{"formula": "CaSi2/AlN(000-1)", "xc": "r²SCAN with HSE06 band edges", "remark": "this method failed its lab check", "Ec − EF at the interface [eV]": 1.84, "EF − Ev at the interface [eV]": 3.76}
{"formula": "monoclinic HfZrO4(10-2)/TiAl(101)", "xc": "r²SCAN+rVV10", "remark": "an idealized interface; this method failed its lab check", "relaxed-ion inverse interface capacitance [m²/F]": -0.1, "added EOT (electronic + ionic response) [Å]": 0.0}
{"formula": "Si(110)/GeSe(001) interface", "xc": "r²SCAN+rVV10 with HSE06 band edges", "valence band offset ΔEv (positive if lower in GeSe) [eV]": 0.07, "conduction band offset ΔEc (positive if lower in GeSe) [eV]": -0.15}
{"formula": "WTe2(001)/NaI(110)", "xc": "r²SCAN+rVV10", "remark": "this method failed a lab check: work of separation", "ideal work of separation [J m⁻²]": 0.21}
{"formula": "a-Al2O3 with a crystalline IrNb metal gate, with 2 interfacial O atoms per nm²", "xc": "r²SCAN with HSE06 band edges", "remark": "a learned potential made the glass; doubtful", "EF − Ev at the interface [eV]": 3.989}
{"formula": "KTaO3/LaxBi1−xGaO3 (x = 0.5) heterojunction (substrate: SrTiO3(001))", "xc": "a dielectric-dependent hybrid + SOC", "valence band offset ΔEv (positive if lower in La0.5Bi0.5GaO3) [eV]": -0.781, "calculated bandgap of KTaO3 [eV]": 3.854, "calculated bandgap of La0.5Bi0.5GaO3 [eV]": 4.110}
{"formula": "film of Co(0001) on LiCl(001) (rock salt structure)", "xc": "r²SCAN+rVV10 with HSE06 band edges", "Ec − EF at the interface [eV]": 3.75}
{"formula": "film of Nb(110) on ZrO2(100) (polar orthorhombic hafnia structure)", "xc": "r²SCAN+rVV10", "interfacial separation [Å]": 1.38}